formula	space group	functional	result
K2PdU3O12	R-3m	r²SCAN	first-neighbor distance r(Pd–O) 1.97 angstrom; first-neighbor distance r(U–O) 1.99 angstrom; first-neighbor distance r(K–O) 3.13 angstrom
K<sub>2</sub>Ru<sub>3</sub>O<sub>8</sub>	C2/m, monoclinic	r²SCAN	spacing between the uppermost valence band and the next one of like spin 0.09 eV
Y2Ge	Cmcm	r²SCAN	average Bader charge of Y 1.17 e; average Bader charge of Ge -2.34 e
La2RhZn2	C2/m	r²SCAN	elastic constant C<sub>46</sub> -1.6 GPa
Ti<sub>6</sub>ON<sub>2</sub>	P-31m, trigonal	r²SCAN	small-sphere absorption in water over the 400–700 nm range 15 μm²/μm³; small-sphere absorption in water over the 700–1350 nm range 5.1 μm²/μm³
LaAu3Ga7	R-3c	r²SCAN	⟨V<sub>Bader</sub>⟩(La) 21.3 Å³; ⟨V<sub>Bader</sub>⟩(Au) 23.9 Å³; ⟨V<sub>Bader</sub>⟩(Ga) 16.2 Å³
C<sub>20</sub>H<sub>22</sub>Ag<sub>2</sub>F<sub>12</sub>O<sub>4</sub>S<sub>4</sub>	P-1, triclinic	r2SCAN+rVV10	volume 10.8 Å³/atom
Y<sub>4</sub>MgZnAl<sub>2</sub>	R-3m, rhombohedral	r²SCAN	real dielectric function ε<sub>1</sub>(633 nm) 1.9; absorptive part ε<sub>2</sub> of the complex permittivity for 633 nm light 26
LaY<sub>12</sub>In<sub>3</sub>	P4/mmm, tetragonal	r²SCAN	maximum local spin magnetic moment μ<sub>spin</sub> within a sphere 0.49 μB
Co<sub>3</sub>NbO<sub>8</sub>	Cc, monoclinic	r2SCAN+U	elastic constant C<sub>11</sub> 263 GPa; elastic constant C<sub>12</sub> 101 GPa; elastic constant C<sub>13</sub> 90.8 GPa; elastic constant C<sub>22</sub> 261 GPa; elastic constant C<sub>23</sub> 85.8 GPa; elastic constant C<sub>33</sub> 207 GPa
Cs2MnO4	Pnma	r2SCAN+U	electron band mass 6.40 mₑ
La3Ga3Si2	Cmcm	r²SCAN	small-sphere absorption in water over the 400–700 nm range 14 μm²/μm³; small-sphere absorption in water over the 700–1350 nm range 6.3 μm²/μm³